PBEsol gives tetragonal Lu3PdNi2 (#123) (+1% (100) biaxial strain) an atomic volume of 18.1 Å^3/atom.